At the r2SCAN-D4//PBE0-D3(BJ) level, the gas-phase reaction CoHI → Co + HI (remark: not checked against measurements; spin-orbit coupling is treated only roughly) shows a reaction enthalpy at 298 K of 231.7 kJ/mol.
According to RPBE//PBE0-D3(BJ), the gas-phase reaction Al(Me-amd)(CH3)2 → Al(Me-amd) + C2H6 (Me-amd: N,N'-dimethylacetamidinate) (remark: not checked against measurements) has a reaction enthalpy at 298 K of 151.6 kJ/mol.
According to RPBE//PBE0-D3(BJ), the gas-phase reaction Al(EtCp)(CH3)2 → AlH(CH3)2 + cyclo[C(CHCH3)CHCHCHCH] (remark: the same calculation in ωB97M-V missed its lab check) has a reaction enthalpy at 298 K of 116.7 kJ/mol.
At the PBE0-D3(BJ) level, the gas-phase reaction Ge(OiPr)4 + NH3 → Ge(NH2)(OiPr)3 + iPrOH (remark: not checked against measurements) shows a reaction enthalpy at 298 K of 26.3 kJ/mol and a reaction entropy at 298 K and 1 bar of 46 J/(mol K).
According to ωB97M(2)//PBE0-D3(BJ), the gas-phase reaction Ti(NMe2)4 + H2 → TiH(NMe2)3 + HNMe2 (remark: not checked against measurements) has a reaction enthalpy at 298 K of 88.8 kJ/mol.
According to ωB97M-V//ωB97X-D3(BJ), the gas-phase protolysis Ir(MeCp)(cod) + HCOOH → Ir(HCOO)(cod) + MeCpH (MeCpH: 1-methylcyclopentadiene, cod: 1,5-cyclooctadiene) (remark: this method missed its lab check on transition metals' reaction enthalpies) has a reaction enthalpy at 298 K of 92.9 kJ/mol, a Gibbs energy of reaction at 100 °C and 1 bar of 86.7 kJ/mol, a Gibbs energy of reaction at 200 °C and 1 bar of 84.9 kJ/mol, a Gibbs energy of reaction at 300 °C and 1 bar of 83.1 kJ/mol and a Gibbs energy of reaction at 400 °C and 1 bar of 81.3 kJ/mol.
According to PBE0-D3(BJ), the gas-phase reaction SiCl3OC(CH3)(CHC(CH3)(O)) → SiCl3OC(CH3)(CHCO) + CH3 (remark: not checked against measurements) has a reaction enthalpy at 298 K of 369.8 kJ/mol and a reaction entropy at 298 K and 1 bar of 190 J/(mol K).
According to CCSD(T)//PBE0-D3(BJ), the gas-phase reaction Se(SiMe3)2 + NH3 → Se(SiMe3)(NH2) + SiHMe3 (remark: not checked against measurements) has a reaction enthalpy at 298 K of 171.5 kJ/mol.
According to r2SCAN-D4//ωB97X-D3(BJ), the gas-phase abstraction Ir(MeCp)(cod) + CH3 → Ir(cyclo[CH2CH2CHCHCH2CHCHCH])(MeCp) + CH4 (cod: 1,5-cyclooctadiene) (remark: the same calculation in ωB97M-V missed its lab check on transition metals' reaction enthalpies) has a reaction enthalpy at 298 K of -59.6 kJ/mol.
At the CCSD(T)//PBE0-D3(BJ) level, the gas-phase reaction Y(vinyl)3 → YH(vinyl)2 + C2H2 (remark: not checked against measurements) shows a reaction enthalpy at 298 K of 190.2 kJ/mol.
At the r2SCAN-D4//PBE0-D3(BJ) level, the gas-phase reaction AlHI2 → AlI + HI (remark: the same calculation in ωB97M-V missed its lab check) shows a reaction enthalpy at 298 K of 217.5 kJ/mol.
At the RPBE//PBE0-D3(BJ) level, the gas-phase reaction CH2CHCHCH2 → CH2CHCCH2 + H shows a reaction enthalpy at 298 K of 381.7 kJ/mol.
At the PW6B95-D3(BJ)//ωB97X-D3(BJ) level, the bimolecular gas-phase addition step CH3OH + RuOF4 → Ru(CH3O)(OH)F4 (remark: not checked against measurements; spin-contaminated) shows a reaction enthalpy at 298 K of -24.5 kJ/mol.
At the r2SCAN-D4//ωB97X-D3(BJ) level, the gas-phase ligand-exchange reaction RuOF4 + BH3 → RuH(O)F3 + BH2F (remark: not checked against measurements; a species has a lower, rearranged form) shows a reaction enthalpy at 298 K of -162.4 kJ/mol.
At the PBE0-D3(BJ)//ωB97X-D3(BJ) level, the protonolysis reaction AlH(CH3)2(g) + HCl(g) → AlH(CH3)Cl(g) + CH4(g) shows a reaction enthalpy at 298 K of -168.5 kJ/mol.
According to ωB97M-V//PBE0-D3(BJ), the gas-phase reaction AlH2(OEt) → AlH3 + MeCHO (remark: not checked against measurements) has a reaction enthalpy at 298 K of 199.3 kJ/mol, a Gibbs energy of reaction at 298 K and 1 bar of 157 kJ/mol, a Gibbs energy of reaction at 500 K and 1 bar of 128 kJ/mol and a Gibbs energy of reaction at 700 K and 1 bar of 99 kJ/mol.
According to PBE0-D3(BJ)//ωB97X-D3(BJ), the bimolecular gas-phase abstraction step H + ZrCl4 → ZrCl3 + HCl (remark: the same calculation in ωB97M-V missed its lab check on transition metals' reaction enthalpies) has a reaction enthalpy at 298 K of 50.5 kJ/mol.
According to RPBE//PBE0-D3(BJ), the gas-phase reaction SiCl2(CH3)2 → SiCl(CH2)(CH3) + HCl (remark: not checked against measurements) has a reaction enthalpy at 298 K of 291.6 kJ/mol.
At the RPBE//PBE0-D3(BJ) level, the gas-phase reaction cyclo[C(CH2CH3)CH2CH2CH2CH] → cyclo[C(CH2CH3)CH2CH2CHCH] + H (remark: not checked against measurements) shows a reaction enthalpy at 298 K of 317.2 kJ/mol.
At the r2SCAN-D4//PBE0-D3(BJ) level, the gas-phase reaction SiH3I → SiH3 + I (remark: not checked against measurements) shows a reaction enthalpy at 298 K of 293.3 kJ/mol.
According to optB88-vdW//PBE0-D3(BJ), the gas-phase reaction AlH(CH3)Br → AlH(CH3) + Br (remark: not checked against measurements) has a reaction enthalpy at 298 K of 420.4 kJ/mol.
At the PBE0-D3(BJ)//ωB97X-D3(BJ) level, the gas-phase reaction Ru(cyclo[CHCHCHCHN])(EtCp) + Si(NH2)4 → Ru(EtCp)(NH2) + Si(NH2)3(cyclo[NCHCHCHCH]) (second reactant: a molecular model of an amino group; surface modeled: silicon nitride) (remark: not checked against measurements) shows a reaction enthalpy at 298 K of 188.4 kJ/mol.
At the PBE0-D3(BJ) level, the gas-phase reaction Bi(OEt)3 → BiH(OEt)2 + MeCHO (remark: not checked against measurements) shows a reaction enthalpy at 298 K of 106.2 kJ/mol and a reaction entropy at 298 K and 1 bar of 174 J/(mol K).
At the ωB97M-V//ωB97X-D3(BJ) level, the gas-phase ligand-exchange reaction HfF4 + Si2H6 → HfHF3 + SiH3SiH2F (remark: not checked against measurements) shows a reaction enthalpy at 298 K of 94.9 kJ/mol, a Gibbs energy of reaction at 100 °C and 1 bar of 84.9 kJ/mol, a Gibbs energy of reaction at 200 °C and 1 bar of 82.4 kJ/mol, a Gibbs energy of reaction at 300 °C and 1 bar of 80.0 kJ/mol and a Gibbs energy of reaction at 400 °C and 1 bar of 77.5 kJ/mol.
According to ωB97M-V//PBE0-D3(BJ), the gas-phase reaction S(NMe2)2 → SH(NMe2) + MeN=CH2 (remark: not checked against measurements) has a reaction enthalpy at 298 K of 60.6 kJ/mol, a Gibbs energy of reaction at 298 K and 1 bar of 8 kJ/mol, a Gibbs energy of reaction at 500 K and 1 bar of -29 kJ/mol and a Gibbs energy of reaction at 700 K and 1 bar of -66 kJ/mol.
According to r2SCAN-D4//PBE0-D3(BJ), the gas-phase reaction GeEt4 + H2S → GeEt3(SH) + C2H6 (remark: not checked against measurements) has a reaction enthalpy at 298 K of -78.8 kJ/mol.
According to r2SCAN+rVV10//PBE0-D3(BJ), the gas-phase reaction Al(N(CH3)2)(CH3)2 → Al(CH3N)(CH3)2 + CH3 (remark: not checked against measurements) has a reaction enthalpy at 298 K of 329.1 kJ/mol.
According to r2SCAN-D4//PBE0-D3(BJ), the gas-phase reaction Se(OEt)2 + H2O → Se(OH)(OEt) + EtOH (remark: not checked against measurements) has a reaction enthalpy at 298 K of 15.5 kJ/mol.
According to RPBE//PBE0-D3(BJ), the gas-phase reaction Ru(CH3)Cp(CO)2 → RuCp(CO)2 + CH3 (remark: not checked against measurements) has a reaction enthalpy at 298 K of 197.3 kJ/mol.
According to PW6B95-D3(BJ)//ωB97X-D3(BJ), the gas-phase abstraction Ru(CH2CHCHCH2)(PhEt) + OH → Ru(cyclo[C(CHCH3)CHCHCHCHCH])(CH2CHCHCH2) + H2O (PhEt: ethylbenzene) (remark: the same calculation in ωB97M-V missed its lab check on transition metals' reaction enthalpies) has a reaction enthalpy at 298 K of -122.6 kJ/mol.
According to ωB97M-V//ωB97X-D3(BJ), the gas-phase protolysis Cu(dmap)2 + HCl → Cu(dmap)Cl + Hdmap (Hdmap: 1-dimethylamino-2-propanol, dmap: 1-dimethylamino-2-propoxide) (remark: this method missed its lab check on transition metals' reaction enthalpies) has a reaction enthalpy at 298 K of -8.6 kJ/mol, a Gibbs energy of reaction at 100 °C and 1 bar of -35.3 kJ/mol, a Gibbs energy of reaction at 200 °C and 1 bar of -42.4 kJ/mol, a Gibbs energy of reaction at 300 °C and 1 bar of -49.4 kJ/mol and a Gibbs energy of reaction at 400 °C and 1 bar of -56.2 kJ/mol.
At the r2SCAN-D4//PBE0-D3(BJ) level, the gas-phase reaction SiMe4 + H2S → SiMe3(SH) + CH4 (remark: not checked against measurements) shows a reaction enthalpy at 298 K of -69.4 kJ/mol.